Crystal & Space group & System & Method & Remark & Result \\
\hline
Ba₄GaPd₄ & P4₂/n & - & r2SCAN & - & nearest neighbours (Pd–Ga) 2.51 Å; nearest neighbours (Ba–Pd) 3.17 Å \\
C₄H₁₆Cd₂O₁₅S & C2/c & - & r²SCAN+SOC & - & valence spin splitting 0.00 meV; valence spin splitting coefficient α 0.00 eV Å; conduction spin splitting 0.00 meV; conduction spin splitting coefficient α 0.00 eV Å \\
C₁₀H₁₆O₅ & P2₁ & - & r²SCAN+rVV10 & - & electron mass (at 2° from the normal to the bc plane) 11 m_e; electron mass (along b) 13 m_e \\
CdF₁₂Hg₄ & I4/mmm & - & r2SCAN & - & colour CIELAB (L*) 32; colour CIELAB (a*) -17; colour CIELAB (b*) 11; colour CIELAB (C*) 20 \\
Fe₂InPt₉ & P4/mmm & - & r2SCAN & - & nearest neighbours (Fe–Pt) 2.71 Å; nearest neighbours (Pt–Pt) 2.72 Å; nearest neighbours (Pt–In) 2.79 Å \\
Au2Ga2SeS3 & C2 & - & r2SCAN & - & distance to the next valence band 0.56 eV \\
Ni7Ge8 & P2/m & - & r2SCAN & - & resistivity times mean free path along worst axis 43.5 ×10⁻¹⁶ Ω m² \\
I₆K₂O₁₈Zr & R3̄ & - & r2SCAN & - & electrons per atom (filled shells, O 2p) 4.9; band centre from the valence band top (filled shells, O 2p) -2.21 eV \\
NiPd₆Pt₂ & C2/m & - & r2SCAN & - & resistivity times mean free path along worst axis 10.5 ×10⁻¹⁶ Ω m²; spin polarisation of current 19 % \\
Ba2NiSn6 & P-3m1 & - & r2SCAN & - & formation energy -0.47 eV per atom \\
Ta2Te2Se & C2/m & - & r²SCAN+rVV10 & metallic, and in good metals electrons carry most of the heat & bulk over shear modulus 1.53; longitudinal sound speed 3.07 km/s; transverse sound speed 1.82 km/s; mean sound speed 2.01 km/s; Debye temperature 205 K; minimum lattice thermal conductivity 0.44 W/(m K) \\
Au₈CaCu₄ & I4/mmm & - & r2SCAN & - & field gradient Vzz (Ca) 0.62 ×10²¹ V/m²; field gradient's asymmetry (Ca) 0.00; quadrupole coupling size (Ca) 0.614 MHz; highest NQR line (Ca) 0.132 MHz; field gradient Vzz (Cu) 2.55 ×10²¹ V/m²; field gradient's asymmetry (Cu) 0.69 \\
AlCaRh & Pbcm & - & r2SCAN & - & absorption of a small sphere in water (400 to 700 nm) 21 μm²/μm³; absorption of a small sphere in water (700 to 1350 nm) 5.6 μm²/μm³ \\
CrNiP & Pnma & - & r2SCAN & - & elastic constant (C11) 266 GPa; elastic constant (C12) 116 GPa; elastic constant (C13) 101 GPa; elastic constant (C22) 276 GPa; elastic constant (C23) 121 GPa; elastic constant (C33) 337 GPa \\
Ca2TmTaO6 & P21/c & - & r²SCAN shifted to the HSE06 gap & - & refractive index at 589 nm (at 50° from c) 1.98; refractive index at 589 nm (along b) 2.00; refractive index at 589 nm (at 15° from a) 2.00 \\
Al₃MnRu₂Ti₃ & P6̄2m & 99Ru Mössbauer spectrum & r2SCAN & - & isomer shift against Ru metal (Ru) -0.22 mm/s; quadrupole coupling (Ru) 0.04 mm/s; field gradient Vzz (Ru) 0.46 ×10²¹ V/m²; field gradient's asymmetry (Ru) 0.00 \\
GeLaPd & I4₁md & - & r2SCAN & - & plasma frequency 3.09 eV; rms Fermi velocity 3.88 ×10⁵ m/s; resistivity times mean free path 22.2 ×10⁻¹⁶ Ω m²; lowest plasma frequency 2.53 eV; highest plasma frequency 3.33 eV; resistivity times mean free path along best axis 19.1 ×10⁻¹⁶ Ω m² \\
Ca6N3H2Br & P-3m1 & - & r2SCAN & - & bulk over shear modulus 1.40; longitudinal sound speed 6.18 km/s; transverse sound speed 3.74 km/s; mean sound speed 4.14 km/s; Debye temperature 475 K; minimum lattice thermal conductivity 1.1 W/(m K) \\
Al₂ScZr₂ & P4/mbm & - & r2SCAN & - & formation energy -0.41 eV per atom \\
PtSe₄Te & C2/m & - & r²SCAN+rVV10 shifted to the HSE06 gap & - & calculated onset above band gap 0.27 eV; onset of direct absorption at 10 per μm 1.10 eV; direct absorption at 589 nm 43 per μm; efficiency of an ideal solar cell 0.5 μm thick by direct absorption 9.8 % \\
Y3Ir2Sn4 & C2/m & - & r2SCAN & - & elastic constant (C11) 117 GPa; elastic constant (C12) 86.7 GPa; elastic constant (C13) 43.0 GPa; elastic constant (C22) 166 GPa; elastic constant (C23) 47.8 GPa; elastic constant (C33) 187 GPa \\
Mg4Pd4Pt5 & I4/m & - & r2SCAN & - & electrons per atom (filled shells, Pd 4d) 9.5; band centre from the Fermi level (filled shells, Pd 4d) -2.70 eV; electrons per atom (filled shells, Pt 5d) 9.2; band centre from the Fermi level (filled shells, Pt 5d) -3.00 eV \\
GdYCu2O2Te2 & P4mm & - & r²SCAN shifted to the HSE06 gap & - & calculated onset above band gap 0.22 eV; onset of direct absorption at 10 per μm 3.22 eV; direct absorption at 589 nm 0.00 per μm; efficiency of an ideal solar cell 0.5 μm thick by direct absorption 14.5 % \\
C₃H₁₀N₂TeZn & Pbcm & - & r²SCAN+rVV10 & - & electrons per atom (filled shells, C 2p) 2.9; band centre from the valence band top (filled shells, C 2p) -6.02 eV; electrons per atom (filled shells, Te 5s) 1.9; band centre from the valence band top (filled shells, Te 5s) -9.72 eV; electrons per atom (filled shells, Te 5p) 5.2; band centre from the valence band top (filled shells, Te 5p) -0.80 eV \\
Hf₂InPt₂ & P4/mbm & - & r2SCAN & - & mean Bader basin volume (Hf) 13.3 Å³; mean Bader basin volume (Pt) 23.7 Å³; mean Bader basin volume (In) 21.5 Å³ \\
BrCrTe & P3m1 & - & HSE06 & - & calculated least direct gap 2.23 eV; calculated band gap with spin-orbit coupling 0.77 eV \\
Cr₃O₂₄Ta₈ & Imm2 & - & r²SCAN+U & - & magnetisation 0.29 T; spin polarisation at Fermi level 68 % \\
AgBi₄La₂ & P4̄m2 & - & r²SCAN+rVV10 & - & permittivity at 633 nm (ε1) 3.7; permittivity at 633 nm (ε2) 11 \\
Mg30TiVO32 & P4/mmm & - & r²SCAN+U & - & magnetic moment 0.02 μB per atom \\
C₃₄H₂₄N₆O₁₀Zn₂ & P1̄ & - & r²SCAN+rVV10 & - & energy above hull 199 meV/atom; cohesive energy 5.29 eV/atom; density 1.79 g/cm³ \\
MgRhPd6 & P4/mmm & - & r2SCAN & - & site moments (Rh) 1.15 μB \\
vivianite (Fe₃(PO₄)₂·8H₂O) & - & - & r²SCAN+U+rVV10 & - & elastic constant (C11) 100 GPa; elastic constant (C12) 25.4 GPa; elastic constant (C13) 48.9 GPa; elastic constant (C22) 57.0 GPa; elastic constant (C23) 32.4 GPa; elastic constant (C33) 115 GPa \\